Computed values

| compound | theory | remark | percentage of 5-coordinated Nb [%] | percentage of 6-coordinated Nb [%] | percentage of 7-coordinated Nb [%] |
|---|---|---|---|---|---|
| amorphous ternary In-Nb-O oxide, In:Nb = 5:1 by atom count | r2SCAN | a learned potential made the glass; not checked against measurements | 28 | 67 | 5 |